Simulation summary

Crystal & Case & Theory & Remark & Core-level N 1s binding energy (from the vacuum level of the adsorbate-free surface, calibrated to one measured line) [eV] & Core-level N 1s binding-energy shift (relative to the substrate's own line) [eV] \\
\hline
clean AlN(10-10) slab & surface N atom (bonded to 2 Al, and to C of the adsorbate; 0.1 Å above the adsorbate-free surface's top heavy atom; one of 2 alike) beside reacted hexafluorobutadiene (split into 3 × F (on Al) and C4F3 (on Al and N)), coverage 1.08 per nm² & PBEsol ΔSCF on r2SCAN+rVV10 geometries & its lab check passed, but had no case like this; other products may be lower & 403.26 & 1.91 \\